Compound  Functional  Remark  Result
gas-phase ligand exchange MoCp2Cl2 + AlH3 → MoHCp2Cl + AlH2Cl  transition-state theory with Eckart tunneling on r2SCAN-D4//ωB97X-D3(BJ)  not checked against measurements; overstated, as the saddle lies below the reactants  decadic logarithm of the reaction rate constant in cm³ per molecule per second at 100 °C in the high-pressure limit -13.9; decadic logarithm of the reaction rate constant in cm³ per molecule per second at 200 °C in the high-pressure limit -14.0; decadic logarithm of the reaction rate constant in cm³ per molecule per second at 300 °C in the high-pressure limit -14.1; decadic logarithm of the reaction rate constant in cm³ per molecule per second at 400 °C in the high-pressure limit -14.1
N2(a) → 2 N(a) step on a NiSi2(111) slab with Si termination  rev-vdW-DF2  the surface itself rearranges; a much lower path may exist  transition-state N–N bond length for the bond being broken 1.95 Å; magnitude of the TS imaginary frequency with the slab atoms held fixed 466 cm⁻¹; net adsorbate charge at the transition state from Bader analysis -2.94 e; ΔZPE‡ (forward) -0.02 eV